DFT results

## BiSn₅Cu₄Au₂ (P3m1, No. 156), neutral Au vacancy defect (site 1 of 2), 36-atom supercell, elemental reference states
PET-MAD-S 1.6 (machine-learned potential) results
energy of formation: 1.1 eV

## GaSc₃Mg₂O₈ (Cm, No. 8), N at the O position (site 5 of 8), on 1 of 16 sublattice sites
DD-r2SCANH results
theoretical ε(lowest unoccupied) − ε(highest occupied): 3.877 eV
total magnetization of the cell: 1 μ_B
highest spin magnetic moment among all atomic sites: 0.728 μ_B

## PtTe₂ (P3̄m1, No. 164), Sb at the Pt position, on 1 of 9 sublattice sites
PET-OMat-S (machine-learned potential) results
energy of substitution: 1.6 eV

## SnGe₇ (P4̄m2, No. 115), neutral Ge vacancy defect (site 4 of 4), 32-atom simulation cell
HSE06 results
theoretical ε(lowest unoccupied) − ε(highest occupied): 0.000 eV